DFT results

Formula	Symmetry	Case	Method	Calculated direct gap E_g,dir [eV]
Al₄P₃Sb	P-4m2, #115	-	HSE06	1.499
PtTl2F6	P-3m1	-1.5% uniaxial strain along [1-100]	PBEsol	2.262